Computed values

SrNb7O9 (space group P4/mmm) was studied in r²SCAN with the coupling to phonons, where its Sommerfeld constant γ from r2SCAN equals 11.48 mJ/(mol K²).
Within r²SCAN with the coupling to phonons, Ba2AuIn5 (space group Amm2) is found to have a Sommerfeld constant γ from r2SCAN of 10.57 mJ/(mol K²).